Computed values

1. orthorhombic Pt<sub>3</sub>Si: r2SCAN density 17.17 g/cm³, energy above competing phases 72 meV/atom, cohesive energy 5.96 eV/atom, states at Fermi level 0.23 per eV per atom [experiment: density = 17.19 g/cm³ (β, CFe3 type)]
2. Sc3O (space group R-3m): r2SCAN formation energy -1.53 eV per atom
3. HfSnS<sub>4</sub> (space group P2/m): HSE06+D3 net magnetic moment 0.00 μB per atom
4. K8Sr8PbSn7HCl38F (space group P1), neutral Sn vacancy, Sn-rich: r²SCAN+rVV10 formation energy 0.06 eV
5. Gd<sub>2</sub>BeSiO<sub>6</sub> (space group R-3): r2SCAN density 7.84 g/cm³, cohesive energy 6.61 eV/atom
6. rhombohedral antimony tritelluride: optB88-vdW formation energy -0.11 eV per atom [experiment: formation enthalpy = -0.118 eV/atom (trigonal)]
7. L21 Co<sub>2</sub>MnAl(331) slab: r2SCAN work function 4.44 eV
8. MgZn(NH2)2F2 (space group P21): derived from HSE06, and from the study of self-trapping (r²SCAN, with the carrier's self-interaction removed), with any spin-orbit correction computed band gap, with any spin-orbit shift, less the depth of the self-trapped hole's level 2.43 eV